HfTi3O8 (Cm) (+2.4% biaxial strain in the (010) plane) was studied in GGA-PBEsol, where its mean biaxial stress (tension positive) equals 7.208 GPa.

actinium nitride (AcN) (P6_3mc) was studied in r²SCAN, where its V/N equals 25.0 Å³/atom.

V2W2CN3 (Pmm2) was studied in r²SCAN, where its calculated bandgap energy equals 0.00 eV.

ZnPt (Pm-3m) was studied in GGA-PBEsol, where its near-Fermi-level density of states (DOS, window half-width ≈ 0.2 eV) equals 0.460 states/eV per atom.